DFT results

* PtHg2 intermetallic (space group P-3m1), (01-12) face: r2SCAN+rVV10 surface energy 0.5 J/m²
* (0 1 0) InGaGeAs2 surface (space group Imm2): r2SCAN+rVV10 surface energy 0.7 J/m²
* hafnium tantalum arsenide HfTaAs2 (space group P-6m2), (10-12) face: r2SCAN+rVV10 surface energy 1.9 J/m²
* (1 1 2) CaCd3Ti2Sn2O12 surface (space group P1): r²SCAN surface energy 1.2 J/m²
* Ca3YO4 (space group I4/mmm), (105) surface: r²SCAN surface energy 0.9 J/m²
* (11-20) neodymium nitride surface (space group R3m): r2SCAN+rVV10 surface energy 1.5 J/m²
* Cs2Co2PtTe6 (space group P21/c), (100) surface, no spin: r²SCAN surface energy 0.2 J/m²
* (2 0 -1) AgAlSeS surface (space group Cc): r²SCAN surface energy 0.5 J/m²
* aluminum vanadium sulfide AlVS4 (space group I222), (1 1 0) face: r2SCAN+rVV10 surface energy 0.1 J/m²
* Y3InN (space group Pm-3m), (110) surface: r²SCAN surface energy 1.5 J/m²
* (1 0 0) LiFe2AlRh2O8 surface (space group P4_32_12): r2SCAN+U surface energy 1.6 J/m²
* (0 1 0) FePtSb5As surface (space group C2/m), spin-restricted: r²SCAN surface energy 0.8 J/m²
* Ba3Sc2Ir2O12 (space group Pn-3m), (100) surface: r²SCAN surface energy 1.2 J/m²
* mercury tantalum selenide Hg2Ta3Se6 (space group P3m1), (0001) face: PBEsol surface energy 0.1 J/m²
* Bi4Sc2In6Ga4O21 (space group Cm), (13-2) surface: r²SCAN surface energy 0.9 J/m²
* Zn3TeS2 (space group Cmc21), (010) surface: r2SCAN+rVV10 surface energy 0.5 J/m²
* (1 2 0) BC2P surface (space group Pna2_1): r²SCAN surface energy 2.2 J/m²
* sodium silver aluminum silicide Na2AgAl4Si2 (space group I4/mmm), (0 0 1) face: r²SCAN surface energy 0.3 J/m²
* ReB2-type WB2 (space group P63/mmc), (10-11) surface: r²SCAN surface energy 3.5 J/m²
* (0 1 0) ZnSiS3 surface (space group C222_1): r2SCAN+rVV10 surface energy 0.4 J/m²
* zinc beryllium telluride ZnBe3Te4 (space group P-43m), (1 0 0) face: r2SCAN+rVV10 surface energy 0.8 J/m²
* (0001) Mo2CF2 surface (space group P-3m1): r2SCAN+D4 surface energy 0.2 J/m²
* (1 0 0) Bi3S4Br surface (space group C2/m): r²SCAN surface energy 0.1 J/m²
* HfTi2Nb3 intermetallic (space group Cmmm), (0 0 1) face: PBEsol surface energy 2.1 J/m²
* potassium copper oxide KCu3O2 (space group P-3m1), (0001) face: r2SCAN+rVV10 surface energy 0.4 J/m²
* LaCuSnTe (space group P4/nmm), (101) surface: PBEsol surface energy 0.7 J/m²
* Sc2TcNi intermetallic (space group P4/mmm), (1 1 2) face: r²SCAN (remark: perhaps lowered by a distortion) surface energy 1.7 J/m²
* (1 1 0) trifluorosulfonium tetrafluoroborate surface (space group I-4): r2SCAN+rVV10 surface energy 0.1 J/m²
* (01-12) Tl3TeO6 surface (space group R3): r²SCAN (remark: perhaps lowered by a distortion) surface energy 0.3 J/m²
* YB2C2 (space group I4/mcm), (001) surface: r²SCAN surface energy 1.7 J/m²
* lithium zirconium selenide LiZrSe2 (space group P6_3/mmc), (10-14) face: r²SCAN surface energy 0.8 J/m²
* (1 1 0) Ge3P4 surface (space group Pnma): r²SCAN (remark: may be polar) surface energy 0.5 J/m²